| Compound | Space group | Method | Phonon thermal conductivity κ_ph in the direction where it is highest, from the Boltzmann equation with r2SCAN at 300 K [W m⁻¹ K⁻¹] |
|---|---|---|---|
| O3TiTl2 | Pnma, orthorhombic | r2SCAN | 1.49 |
| CdMg2Se2Te | Cmc21, orthorhombic | r2SCAN+rVV10 | 5.03 |
| CsYTe4 | P4/nbm | r2SCAN+rVV10 | 1.45 |
| La3SbN2 | Pmmn | r2SCAN | 3.73 |